First-principles data

Within SevenNet-0 (machine-learned potential), La1 O2 Te2 Y1 (Aea2) is found to have a Hill shear modulus of 27.48 GPa, a VRH-averaged elastic modulus E of 74.40 GPa, a highest Gamma-point phonon wavenumber of the calculated cell of 459.4 cm⁻¹, an E_mix (ref. LaTeO and YTeO, both Cmce) of 15.41 meV/atom, an isotropic Poisson ratio (VRH) of 0.354 and a polycrystalline P-wave velocity of 4.382 km s⁻¹.
Ge (P4_32_12) was studied in Tersoff (force field), where its Hill shear modulus equals 22.03 GPa, its VRH-averaged elastic modulus E equals 54.14 GPa, its single-crystal elastic constant C11 equals 87.89 GPa, its single-crystal elastic constant C12 equals 36.90 GPa, its single-crystal elastic constant C13 equals 16.67 GPa and its single-crystal elastic constant C33 equals 31.52 GPa. As measured, Ge (Fd-3m) has a shear modulus of 54.5 GPa (isotropic aggregate from single-crystal elastic constants) and a Young's modulus of 128 GPa.